Simulation summary

- Th<sub>4</sub>Si<sub>3</sub>S [I4/mmm, No. 139]: r2SCAN meta-GGA ε<sub>2</sub> at 3 eV excluding the intraband (Drude) term 14, ε<sub>2</sub> at 5 eV excluding the intraband (Drude) term 6.1
- Rb<sub>2</sub>LiCaI<sub>5</sub> [Cmc2<sub>1</sub>, No. 36]: r²SCAN+rVV10 atomic volume 39.9 Å3/atom
- CsKGeBr<sub>4</sub> [I4mm, No. 107]: r²SCAN+SOC spin-splitting energy ΔE (VB) 0.00 meV, VB spin-splitting coefficient α 0.23 eV Å, CB spin splitting 0.00 meV, spin-splitting coefficient α<sub>CB</sub> 0.22 eV Å
- Zr<sub>2</sub>Co<sub>2</sub>Pd [P4/mbm, No. 127]: r2SCAN meta-GGA ε<sub>2</sub> at 3 eV excluding the intraband (Drude) term 18, ε<sub>2</sub> at 5 eV excluding the intraband (Drude) term 9.4